Crystal & Case & Theory & Remark & Result \\
\hline
clean Al(111) & ordered monolayer of the carboxylic acid C9H18O2 (R-COOH → RCOO* + ½ H2, R = octyl), 4.15 molecules per square nanometre, with 2 in the computational cell & rev-vdW-DF2 & this kind of calculation missed its lab check & monolayer height, measured from the uncoated surface's highest atom to the molecules' highest atom with H omitted 10.3 Å \\
monoclinic Ga$_2$O$_3$ & W incorporated on the Ga sublattice, charge +1, spin 1, on the Ga site with 6 O at a mean 2.00 Å, about C1 symmetry, nucleus: W with 6 O at 1.95 to 2.11 Å, part of the defect and with the most spin & r²SCAN on HSE06 geometries & transition-metal guests' couplings missed their lab check; the orbital term is left out, and may be large; the isotropic part lacks core polarization; in a test radical the isotropic part was over 25% off the all-electron value & b(¹⁸³W) (hyperfine tensor with A∥ = a + 2b) 14.9 MHz \\